Calculated properties

Q: What does PBEsol give for the (110) surface plane of IrTaTi$_{2}$ (P4/mmm) (t$_{film}$ = 8.7 Å)?
A: The surface energy γ is 2.35 J m⁻².

Task: estimate the r²SCAN result for the (001) surface plane of Ge$_{3}$Zr (Cmcm) (t$_{film}$ = 9.6 Å).
Answer: surface energy γ 1.06 J m⁻²